Calculated properties

CrITe [R3m, #160]
functional: r²SCAN+rVV10 fit to orders
width of the magnon spectrum from mapping the energies of magnetic orders onto a spin model: 133 meV
θ_CW (fit to energies of magnetic configurations): 498 K
mean-field magnetic transition temperature from exchange constants fitted to the energies of spin configurations: 498 K